Within r2SCAN meta-GGA, Ga4Ir3RhLa2 (P-4m2) is found to have a position of the reflectivity dip of 630 nm and a dip reflectivity R_dip of 52 %. ScY2LaSe4 (P2/m) was studied in r2SCAN meta-GGA, where its position of the reflectivity dip equals 400 nm and its dip reflectivity R_dip equals 7 %. Within r2SCAN meta-GGA, SmLi3Sb2 (P-3m1) is found to have a position of the reflectivity dip of 500 nm and a dip reflectivity R_dip of 36 %. Within r2SCAN meta-GGA, AgHf2ScN (P4/mmm) is found to have a position of the reflectivity dip of 550 nm and a dip reflectivity R_dip of 46 %. GaIr2Sc2 (Immm) was studied in r2SCAN meta-GGA, where its position of the reflectivity dip equals 560 nm and its dip reflectivity R_dip equals 40 %. Within r2SCAN meta-GGA, LuAu2 (I4/mmm) is found to have a position of the reflectivity dip of 420 nm and a dip reflectivity R_dip of 36 %. In2Te3 (P-3m1) was studied in r²SCAN+rVV10, where its position of the reflectivity dip equals 400 nm and its dip reflectivity R_dip equals 40 %. BaNaAs2 (Pnma) was studied in r²SCAN+rVV10, where its position of the reflectivity dip equals 620 nm and its dip reflectivity R_dip equals 24 %. SrMg4Au5 (P4/mmm) was studied in r2SCAN meta-GGA, where its position of the reflectivity dip equals 630 nm and its dip reflectivity R_dip equals 71 %. AlGaNi4Ti2 (P4/mmm) was studied in r2SCAN meta-GGA, where its position of the reflectivity dip equals 470 nm and its dip reflectivity R_dip equals 43 %. Within r2SCAN meta-GGA, YCuO3 (P63cm) is found to have a position of the reflectivity dip of 450 nm and a dip reflectivity R_dip of 11 %. Zn16PtY2 (R3m) was studied in r2SCAN meta-GGA, where its position of the reflectivity dip equals 570 nm and its dip reflectivity R_dip equals 54 %. Ag6GdO8Cl (Fm-3m) was studied in r2SCAN meta-GGA, where its position of the reflectivity dip equals 630 nm and its dip reflectivity R_dip equals 16 %. Within r2SCAN meta-GGA, Mo6AgSe8 Chevrel phase is found to have a position of the reflectivity dip of 490 nm and a dip reflectivity R_dip of 37 %. WTi3 (Cmcm) was studied in r2SCAN meta-GGA, where its position of the reflectivity dip equals 500 nm and its dip reflectivity R_dip equals 45 %. B2 IrY (Pm-3m) was studied in r2SCAN meta-GGA, where its position of the reflectivity dip equals 470 nm and its dip reflectivity R_dip equals 27 %. Within r2SCAN meta-GGA, AuPd3Sb6Te2 (R-3) is found to have a position of the reflectivity dip of 720 nm and a dip reflectivity R_dip of 58 %. Within r2SCAN meta-GGA, Cu4AuZn5 (P4/mmm) is found to have a position of the reflectivity dip of 510 nm and a dip reflectivity R_dip of 43 %. Zn3Sc4Si (R-3m) was studied in r2SCAN meta-GGA, where its position of the reflectivity dip equals 430 nm and its dip reflectivity R_dip equals 48 %. Al5PdTi (P4/mmm) was studied in r2SCAN meta-GGA, where its position of the reflectivity dip equals 440 nm and its dip reflectivity R_dip equals 45 %. Within r2SCAN meta-GGA, CdPd2Ca2 (Immm) is found to have a position of the reflectivity dip of 620 nm and a dip reflectivity R_dip of 51 %. Ta4Ru5Ga (P4/mmm) was studied in r2SCAN meta-GGA, where its position of the reflectivity dip equals 740 nm and its dip reflectivity R_dip equals 49 %. Within r2SCAN meta-GGA, PtAsO4 (I41md) is found to have a position of the reflectivity dip of 400 nm and a dip reflectivity R_dip of 16 %. AgBi2TeO8 (C2/m) was studied in r2SCAN meta-GGA, where its position of the reflectivity dip equals 480 nm and its dip reflectivity R_dip equals 14 %.